crystal; system; theory; remark; ¹⁷O A-tensor eigenvalue of smallest magnitude [MHz]; intermediate-magnitude principal value of the ¹⁷O hyperfine tensor [MHz]; ¹⁷O HFC principal value Aii (greatest in magnitude) [MHz]; A_iso^core(¹⁷O) [MHz]
m-hafnium dioxide; C-Zr pair (C_O–Zr_Hf), charge -1, spin 1/2, on the O site with 4 Hf at a mean 2.20 Å, about C1 symmetry, nucleus: O with 3 Hf at 2.04 to 2.15 Å, 2.92 Å from the atom with the most spin; HSE06; this charge is never the stable one; -3.75; -3.86; -15.1; 2.92
sapphire (aluminium oxide); Mg-Cu pair (Mg_Al–Cu_i), charge +1, spin 1/2, about C1 symmetry, nucleus: O with 4 Al at 1.90 to 2.08 Å and 1 Cu at 2.09 Å, 2.09 Å from the atom with the most spin; HSE06; -; 2.82; 4.57; 4.77; -0.38